With PBEsol, we obtain for SrMnPt (Imma) (remark: not the ground state) a density of states N(E) averaged over approximately EF ± 0.2 eV of 0.775 states/eV per atom, a DOS spin polarization near EF of -46.70 % and a maximum local spin moment of 3.488 μB.
Calculations on LuPdIn (P-62m) (+2% biaxial strain in the (0001) plane, other dimensions held) with PBEsol yield a density of states N(E) averaged over approximately EF ± 0.2 eV of 0.642 states/eV per atom and an average in-plane normal stress (+ tensile, − compressive) of 4.396 GPa.
Calculations on MoVS3Se (P3m1) with PBE+D3(BJ) yield a density of states N(E) averaged over approximately EF ± 0.2 eV of 0.237 states/eV per atom, a DOS spin polarization near EF of -30.27 % and a maximum local spin moment of 0.726 μB.
With PBEsol, we obtain for LiCuSb (P63mc) a density of states N(E) averaged over approximately EF ± 0.2 eV of 0.458 states/eV per atom.